{"formula": "monoclinic (P21/c) HfO2 with Al on 12.5% of the cation sites and compensating vacancies on 3.12% of the O sites", "case": "clamped to the polar phase's (111) plane at -2% biaxial strain, in its own lowest orientation, one quasi-random Hf28Al4O62 cell", "xc": "LDA", "remark": "not checked against measurements", "pseudocubic lattice parameter, shortest axis [angstrom]": 4.977, "second-longest pseudocubic lattice parameter [angstrom]": 5.040, "longest pseudocubic lattice parameter [angstrom]": 5.247}